First-principles data

formula & symmetry & functional & result \\
\hline
sodium trisulfide & Cmc2$_1$, No. 36 & r2SCAN+rVV10 & density 2.27 g/cm³; energy above competing phases 23 meV/atom; cohesive energy 3.11 eV/atom \\
SrP & P$\bar{6}$2m, No. 189 & r2SCAN & density 3.46 g/cm³; energy above competing phases -26 meV/atom; cohesive energy 3.84 eV/atom \\
nitrosonium hexafluorophosphate & Pc, No. 7 & r2SCAN+rVV10 & density 2.80 g/cm³; energy above competing phases 6 meV/atom; cohesive energy 3.97 eV/atom \\
HfGeS$_3$ & Pnma, No. 62 & r2SCAN & density 4.76 g/cm³; energy above competing phases 7 meV/atom; cohesive energy 5.02 eV/atom \\
InAs$_2$O$_6$ & P$\bar{3}$1m, No. 162 & r2SCAN+rVV10 & density 5.98 g/cm³; energy above competing phases 166 meV/atom; cohesive energy 4.25 eV/atom; states at Fermi level 0.18 per eV per atom \\
Sc$_7$Ti$_2$TaN$_{10}$ & P2/m, No. 10 & r2SCAN & density 5.63 g/cm³; energy above competing phases 32 meV/atom; cohesive energy 6.71 eV/atom; states at Fermi level 0.25 per eV per atom \\
Ti4SnV2O15 & C2/c & r2SCAN+U & density 4.61 g/cm³; energy above competing phases 38 meV/atom \\
Cd$_2$GaSbS$_2$ & Cmc2$_1$, No. 36 & r2SCAN+rVV10 & density 5.10 g/cm³; energy above competing phases 22 meV/atom; cohesive energy 3.01 eV/atom \\
CdGe$_4$As$_2$ & I4$_1$/amd, No. 141 & r2SCAN & density 5.38 g/cm³; energy above competing phases 42 meV/atom; cohesive energy 3.23 eV/atom; states at Fermi level 0.08 per eV per atom \\
Sr$_8$As$_5$Br & I$\bar{4}$, No. 82 & r2SCAN+rVV10 & density 4.54 g/cm³; energy above competing phases -22 meV/atom; cohesive energy 3.83 eV/atom \\
Ta$_2$WC$_3$ & P6$_3$/mmc, No. 194 & r2SCAN & density 14.89 g/cm³; energy above competing phases 106 meV/atom; cohesive energy 8.20 eV/atom; states at Fermi level 0.24 per eV per atom \\
Mg5Al6O14 & P2/m & r2SCAN & density 3.61 g/cm³; energy above competing phases 85 meV/atom; cohesive energy 5.92 eV/atom \\
Si6BAs & R3m & r2SCAN & density 2.88 g/cm³; energy above competing phases 87 meV/atom; cohesive energy 4.60 eV/atom \\
NbMoSi4 & P4/mmm & r2SCAN & density 5.97 g/cm³; energy above competing phases 62 meV/atom; cohesive energy 5.56 eV/atom; states at Fermi level 0.21 per eV per atom \\
orthorhombic GeMnO$_{5}$Ti & Pnnm, orthorhombic & r2SCAN+U & density 3.93 g/cm³; energy above competing phases 74 meV/atom \\
strontium digallide & P6/mmm, No. 191 & r2SCAN & density 4.90 g/cm³; cohesive energy 3.09 eV/atom; states at Fermi level 0.385 per eV per atom \\